Calculated properties

With r2SCAN+rVV10, we obtain for PtTe2/1L-ZrSe2 an unrelaxed W_sep of 0.283 J m⁻², a monolayer–substrate separation of 3.375 Å, a WF of the contact of 4.412 eV and a sheet-induced vacuum level shift of 0.752 eV.
With r2SCAN+rVV10, we obtain for tetragonal CdZnTe2(100) [zincblende (110)] with a hexagonal Pr(0001) overlayer (remark: this method failed a lab check: work of separation) an interfacial work of separation of 1.58 J m⁻².
Calculations on tetragonal YSi2(101)/orthorhombic MgTe2O5(010) with r2SCAN+rVV10 with HSE06 band edges (remark: this method failed a lab check: a barrier's change between two metals on one substrate) yield an n-type Schottky barrier height of 0.94 eV and a p-type Schottky barrier height of 2.33 eV.
Calculations on I4/mmm TiAl3(101) on Fm-3m BaS(100) with r2SCAN+rVV10 yield a shortest interatomic distance across the interface of 2.37 Å and an interfacial dipole shift of 1.91 eV.
With r2SCAN+rVV10, we obtain for α-CaF2(111) with a tetragonal Mo2N(101) overlayer (remark: this method failed a lab check: work of separation) an interfacial work of separation of 0.78 J m⁻².
Calculations on the cubic GaN(110)/orthorhombic Ba2ZnAs2(010) interface with r2SCAN+rVV10 with HSE06 band edges yield a VBM of GaN relative to Ba2ZnAs2 of -1.91 eV and a CBM of GaN relative to Ba2ZnAs2 of -0.03 eV.
Calculations on Ir in Ru with r2SCAN yield a stacking-fault energy slope of -4.261 mJ/m² per at.%, a stacking-fault energy γSF of the unalloyed metal of 702.062 mJ/m² and a solute-induced volume change ΔV per solute atom of 0.677 Å³.
With r2SCAN+rVV10, we obtain for tetragonal MoSi2(001) with a marcasite-type NiSb2(101) overlayer an interfacial work of separation of 1.89 J m⁻², a shortest interatomic distance across the interface of 2.34 Å and a CPD of 0.12 eV.
With dielectric-dependent PBE0, we obtain for Ti0.9Nb0.1O1.25N0.53 deposited on GaN (remark: a learned potential made the glass) a calculated Eg (insulator) of 3.213 eV.
Calculations on Al in place of Ge or Si at the interface of CoSi2(001) on Si0.5Ge0.5(001) (1.62×10¹⁴ per cm²) with HSE06 (remark: the contact is strongly strained; an idealized interface; the same calculation in r2SCAN failed its lab check) yield an energy at the Si site in bulk Si0.5Ge0.5 relative to the main interface site of 1.05 eV, an energy of the impurity replacing Si in the third atomic layer of Si0.5Ge0.5 with respect to the main interface site of 0.87 eV, an E_rel (Si site, CoSi2 atomic layer 2, main interface site = 0) of 0.00 eV and an energy at the Si site in bulk CoSi2 relative to the main interface site of 0.35 eV.
Calculations on the trigonal Ge2Sb2Te5(0001)/rhombohedral UO2F2(0001) interface with r2SCAN+rVV10 with HSE06 band edges yield a VBM of Ge2Sb2Te5 relative to UO2F2 of 3.46 eV and a CBM of Ge2Sb2Te5 relative to UO2F2 of -0.51 eV.
With HSE06 + spin-orbit coupling, we obtain for the interface of InP0.6875As0.3125 with In0.4375Al0.25Ga0.3125P0.5625Sb0.4375, pseudomorphic on InP0.6875As0.3125(001) a CBM of In0.4375Al0.25Ga0.3125P0.5625Sb0.4375 relative to InP0.6875As0.3125 of 0.567 eV, a VBM of InP0.6875As0.3125 relative to In0.4375Al0.25Ga0.3125P0.5625Sb0.4375 of -0.409 eV, a calculated band gap Eg of InP0.6875As0.3125 of 1.007 eV and a calculated band gap Eg of In0.4375Al0.25Ga0.3125P0.5625Sb0.4375 of 1.165 eV.
Calculations on the cubic CdS(110)/cubic InAs(110) interface, fit 2 with r2SCAN+rVV10 (remark: this method missed its lab check) yield a VBM of CdS relative to InAs of -1.22 eV and a CBM of CdS relative to InAs of 0.26 eV.
Calculations on the cubic PbS(110)/α-Ge3N4(10-10) interface with r2SCAN+rVV10 with HSE06 band edges yield a VBM of PbS relative to Ge3N4 of 0.70 eV.
Calculations on Pm-3m PbTiO3(100) on I-42m Cu2WS4(001) with r2SCAN+rVV10 yield an interfacial work of separation of 0.46 J m⁻², a shortest interatomic distance across the interface of 2.85 Å and an interfacial dipole shift of 0.82 eV.
Calculations on orthorhombic Sc2S3(001) with an orthorhombic Ag3Sn(001) overlayer with r2SCAN+rVV10 (remark: this method failed a lab check: work of separation) yield an interfacial work of separation of 0.68 J m⁻².
With r2SCAN+rVV10, we obtain for orthorhombic Ti6Ge5(010) with a cubic Yb(110) overlayer an interfacial work of separation of 2.06 J m⁻², a shortest interatomic distance across the interface of 2.85 Å and a CPD of -1.18 eV.
With r2SCAN+rVV10 with HSE06 band edges, we obtain for R-3m Bi4Se3(0001) on P31c Si3N4(10-10) (remark: this method failed a lab check: a barrier's change between two metals on one substrate) an n-type Schottky barrier height of 4.21 eV and a p-type Schottky barrier height of 1.93 eV.
With r2SCAN+rVV10 with HSE06 band edges, we obtain for hexagonal WC(10-11)/tetragonal Ag4SiO4(101) (remark: this method failed a lab check: a barrier's change between two metals on one substrate) an n-type Schottky barrier height of 0.44 eV and a p-type Schottky barrier height of 1.35 eV.
Calculations on the interface of GaSb with In0.1875Ga0.8125As0.0625P0.125Sb0.8125, pseudomorphic on GaSb(110) with HSE06 + spin-orbit coupling yield a CBM of In0.1875Ga0.8125As0.0625P0.125Sb0.8125 relative to GaSb of -0.291 eV, a VBM of GaSb relative to In0.1875Ga0.8125As0.0625P0.125Sb0.8125 of 0.075 eV, a calculated band gap Eg of GaSb of 0.593 eV and a calculated band gap Eg of In0.1875Ga0.8125As0.0625P0.125Sb0.8125 of 0.377 eV.
Calculations on amorphous B2O3 on InGaP2 with dielectric-dependent PBE0 (remark: a learned potential made the glass; this method failed its lab check) yield a calculated Eg (insulator) of 10.383 eV.
Calculations on a film of TaV2 on ZnO(10-10) with r2SCAN yield an interfacial energy γ of -0.31 J m⁻².
With r2SCAN+rVV10, we obtain for tetragonal BaSrTi2O6(100) [perovskite (110)] with an orthorhombic YGe(001) overlayer a shortest interatomic distance across the interface of 2.13 Å and an interfacial dipole shift of -0.61 eV.
Calculations on a film of Gd3Si5 on Si(001), with Mg segregated at the interface with r2SCAN with HSE06 band edges (remark: this method failed its lab check; 4f levels left out) yield an n-type Schottky barrier height of 0.23 eV and a p-type Schottky barrier height of 0.89 eV.
With r2SCAN+rVV10, we obtain for Pm-3m NdZn(100) on P4/nmm WO3(001) a shortest interatomic distance across the interface of 2.14 Å and an interfacial dipole shift of -2.98 eV.
With r2SCAN+rVV10 with HSE06 band edges, we obtain for the orthorhombic Ag2SO4(001)/trigonal ZrS2(0001) interface a VBM of Ag2SO4 relative to ZrS2 of 0.40 eV and a CBM of Ag2SO4 relative to ZrS2 of 1.89 eV.
Calculations on Mo0.5W0.5Te2 on PtSeTe with r2SCAN+rVV10 with HSE06 band edges (remark: this method failed a lab check: barrier for holes) yield a VBM of PtSeTe relative to Mo0.5W0.5Te2 of 0.147 eV.
Calculations on the interface of AlN with Ga0.5Al0.5N, pseudomorphic on Al0.8125Ga0.1875N(0001) with HSE06 + spin-orbit coupling (remark: this method failed a lab check: barrier for holes) yield a VBM of AlN relative to Ga0.5Al0.5N of -0.375 eV.
Calculations on P63/mmc Ti3Al(20-21) on I-42m Cu2ZnSiTe4(103) with r2SCAN+rVV10 yield a shortest interatomic distance across the interface of 2.50 Å and an interfacial dipole shift of -0.53 eV.
With r2SCAN+rVV10, we obtain for P63/mcm Zr5Ge3(10-10) on Fd-3m LaPt2(110) an interfacial work of separation of 4.04 J m⁻², a shortest interatomic distance across the interface of 2.48 Å and a CPD of 0.47 eV.
With r2SCAN+rVV10 with HSE06 band edges, we obtain for the Ir(111)/BaO(001) (rock salt structure) interface an n-type Schottky barrier height of 1.90 eV.
With r2SCAN+rVV10, we obtain for Pnma BiF3(010) on P-4m2 HgCdTe2(001) [zincblende (100)] an interfacial work of separation of 0.25 J m⁻², a shortest interatomic distance across the interface of 2.77 Å and an interfacial dipole shift of 0.16 eV.